Calculations on YIrZn11 in C2/m, no. 12 with r²SCAN yield an Y 4d orbital occupancy per atom of 2.9, an E_F-referenced center of mass of the occupied Y 4d partial DOS of -2.30 eV, an Ir 5d orbital occupancy per atom of 8.6, an E_F-referenced center of mass of the occupied Ir 5d partial DOS of -2.86 eV, a Zn 3d orbital occupancy per atom of 10 and an E_F-referenced center of mass of the occupied Zn 3d partial DOS of -7.69 eV.

With r²SCAN, we obtain for Sc5Ir4In in P4/mmm, no. 123 an In 5p orbital occupancy per atom of 2.5 and an E_F-referenced center of mass of the occupied In 5p partial DOS of -2.55 eV.

With r2SCAN+rVV10, we obtain for C19H15N3OS in P21, no. 4 a C 2p orbital occupancy per atom of 2.8, an occupied C 2p band center relative to the valence band maximum of -4.70 eV, a H 1s orbital occupancy per atom of 0.7, an occupied H 1s band center relative to the valence band maximum of -5.53 eV, an O 2p orbital occupancy per atom of 4.6 and an occupied O 2p band center relative to the valence band maximum of -3.13 eV.

With r2SCAN+rVV10, we obtain for C13H21NO3 in P21 a N 2p orbital occupancy per atom of 3.2 and an occupied N 2p band center relative to the valence band maximum of -4.58 eV.

With r²SCAN, we obtain for NiSbTe in Pmn21 a Ni 3d orbital occupancy per atom of 8.9, an E_F-referenced center of mass of the occupied Ni 3d partial DOS of -2.43 eV, a Sb 5s orbital occupancy per atom of 1.8, an E_F-referenced center of mass of the occupied Sb 5s partial DOS of -9.50 eV, a Sb 5p orbital occupancy per atom of 3.2 and an E_F-referenced center of mass of the occupied Sb 5p partial DOS of -3.60 eV.

Calculations on Sr10Bi4O3 in I4/mmm, no. 139 with r2SCAN+rVV10 yield a Bi 6s orbital occupancy per atom of 1.8, an E_F-referenced center of mass of the occupied Bi 6s partial DOS of -11.70 eV, a Bi 6p orbital occupancy per atom of 4.9, an E_F-referenced center of mass of the occupied Bi 6p partial DOS of -3.23 eV, an O 2p orbital occupancy per atom of 5.4 and an E_F-referenced center of mass of the occupied O 2p partial DOS of -5.39 eV.

With r²SCAN, we obtain for Pr2Zn3Ge6 in Cmcm, no. 63 a Ge 4p orbital occupancy per atom of 3.0 and an E_F-referenced center of mass of the occupied Ge 4p partial DOS of -3.34 eV.

With r²SCAN, we obtain for MgIn9Ga2 in P4/mmm, no. 123 a Ga 4p orbital occupancy per atom of 1.7 and an E_F-referenced center of mass of the occupied Ga 4p partial DOS of -3.57 eV.

With r²SCAN, we obtain for Mg3CuGa2 in Ibam a Cu 3d orbital occupancy per atom of 9.8, an E_F-referenced center of mass of the occupied Cu 3d partial DOS of -3.28 eV, a Ga 4s orbital occupancy per atom of 1.6, an E_F-referenced center of mass of the occupied Ga 4s partial DOS of -6.38 eV, a Ga 4p orbital occupancy per atom of 3.3 and an E_F-referenced center of mass of the occupied Ga 4p partial DOS of -2.51 eV.

Calculations on BaCuCl3 in P21/c, no. 14 with r2SCAN+rVV10 yield a Ba 5p orbital occupancy per atom of 6.0, an occupied Ba 5p band center relative to the valence band maximum of -12.47 eV, a Cu 3d orbital occupancy per atom of 9.8, an occupied Cu 3d band center relative to the valence band maximum of -0.91 eV, a Cl 3p orbital occupancy per atom of 5.7 and an occupied Cl 3p band center relative to the valence band maximum of -3.54 eV.

With r²SCAN, we obtain for ZnNb6S8 in P-3, no. 147 a Zn 3d orbital occupancy per atom of 10, an E_F-referenced center of mass of the occupied Zn 3d partial DOS of -6.52 eV, a Nb 4d orbital occupancy per atom of 4.2, an E_F-referenced center of mass of the occupied Nb 4d partial DOS of -3.04 eV, a S 3p orbital occupancy per atom of 4.5 and an E_F-referenced center of mass of the occupied S 3p partial DOS of -4.48 eV.

Calculations on BaCu6As4 in I4/mmm with r²SCAN yield a Ba 5p orbital occupancy per atom of 6.0, an E_F-referenced center of mass of the occupied Ba 5p partial DOS of -13.68 eV, a Cu 3d orbital occupancy per atom of 9.7, an E_F-referenced center of mass of the occupied Cu 3d partial DOS of -3.09 eV, an As 4s orbital occupancy per atom of 1.7 and an E_F-referenced center of mass of the occupied As 4s partial DOS of -11.36 eV.

With r²SCAN, we obtain for MgCuSi2P4 in I-4 a Cu 3d orbital occupancy per atom of 9.7, an E_F-referenced center of mass of the occupied Cu 3d partial DOS of -2.71 eV, a Si 3p orbital occupancy per atom of 2.4, a P 3p orbital occupancy per atom of 4.0 and an E_F-referenced center of mass of the occupied P 3p partial DOS of -2.94 eV.

Calculations on Y3Rh4 in R-3, no. 148 with r²SCAN yield an Y 4d orbital occupancy per atom of 2.0, an E_F-referenced center of mass of the occupied Y 4d partial DOS of -2.38 eV, a Rh 4d orbital occupancy per atom of 8.5 and an E_F-referenced center of mass of the occupied Rh 4d partial DOS of -2.03 eV.

Calculations on LaPdZn3 in Cmcm, no. 63 with r²SCAN yield a Zn 3d orbital occupancy per atom of 10 and an E_F-referenced center of mass of the occupied Zn 3d partial DOS of -7.43 eV.

With r²SCAN, we obtain for Mg5Au in Cmcm an Au 5d orbital occupancy per atom of 9.8 and an E_F-referenced center of mass of the occupied Au 5d partial DOS of -5.25 eV.